Calculated properties

We ran r2SCAN+rVV10 on rescaled r2SCAN geometries on a H interstitial (H_i) in Ag (Fm-3m) (lowest-energy site, H referenced to gas-phase H2) and found that its solution energy E_sol excluding zero-point energy is 0.67 eV and its solution energy including r2SCAN zero-point energy is 0.62 eV.
When a Cu atom occupying a W lattice site (CuW) in CW2 (P-31m) (rich limits from the elemental reference phases or the onset of spontaneous vacancy formation, neglecting secondary compound phases) is calculated with optB86b-vdW on r2SCAN geometries (remark: not checked against measurements), the defect formation energy of dissolved Cu, W-rich chemical potentials, bulk Cu reference is 1.20 eV and the defect formation energy of dissolved Cu, C-rich chemical potentials, bulk Cu reference is 1.12 eV.
We ran rev-vdW-DF2 on r2SCAN+rVV10 geometries on one He atom in amorphous Si46N32C26H28 (SiCN:H, [H] = 21 at.%) (at the minimum-energy site of one simulation cell, centre 2.23 Å from the closest atom of the guest-free glass, closest contact He···H = 2.23 Å) (remark: not checked against measurements; the glass is a bond-switching model) and found that its E(host + dissolved gas) − E(host) − E(free gas) is -0.06 eV.
When a Zn atom occupying a Ti lattice site (ZnTi) in CTi (Fm-3m) (rich limits from the elemental reference phases or the onset of spontaneous vacancy formation, neglecting secondary compound phases) is calculated with optB86b-vdW on r2SCAN geometries (remark: not checked against measurements), the defect formation energy of dissolved Zn, Ti-rich chemical potentials, bulk Zn reference is 5.26 eV and the defect formation energy of dissolved Zn, C-rich chemical potentials, bulk Zn reference is 4.40 eV.
We ran r2SCAN meta-GGA on an Au atom occupying an Al lattice site (AuAl) in AlRu (Pm-3m) (rich limits from the elemental reference phases or the onset of spontaneous vacancy formation, neglecting secondary compound phases) (remark: not checked against measurements) and found that its defect formation energy of dissolved Au, Ru-rich chemical potentials, bulk Au reference is 1.45 eV and its defect formation energy of dissolved Au, Al-rich chemical potentials, bulk Au reference is 2.87 eV.
When an extra Na atom in hydrogenated amorphous carbon (a-C:H) with 36% H (charge 0, mean over cells' lowest sites) is calculated with PBEsol on r2SCAN geometries (remark: not checked against measurements; the glass is a bond-switching model; charge or spin leaves the guest in some cells), the solution energy relative to bulk Na is 0.54 eV and the insertion energy relative to an isolated Na atom is -0.61 eV.
We ran PBEsol on r2SCAN geometries on Cu on Si's site in Ti5Si3 (P63/mcm) (remark: not checked against measurements) and found that its solution energy of Cu relative to bulk Cu and bulk Si is 2.30 eV.
When one He atom in amorphous TiO2 (at one cell's lowest site, centred 2.35 Å from the nearest atom of the undisturbed glass, closest contact He to O 2.41 Å) is calculated with r2SCAN+rVV10 (remark: not checked against measurements; a learned potential made the glass), the E(host + dissolved gas) − E(host) − E(free gas) is 0.13 eV and the ZPE correction to E_sol is 0.05 eV.